{"compound": "WMoRuCo5", "space_group": "C2", "system": "-2.4% uniaxial strain along [010], other dimensions held", "method": "HSE06 hybrid DFT", "calculated bandgap energy [eV]": 0.00}
{"compound": "ScTiNb2Si2", "space_group": "Ima2", "method": "HSE06 hybrid DFT", "calculated bandgap energy [eV]": 0.00}
{"compound": "BaCdH4F8", "space_group": "F222", "system": "on the lattice of SrCdH4F8", "method": "HSE06 hybrid DFT", "calculated bandgap energy [eV]": 8.24}
{"compound": "CdPbP2", "space_group": "P-4m2", "method": "BLYP", "calculated bandgap energy [eV]": 0.00}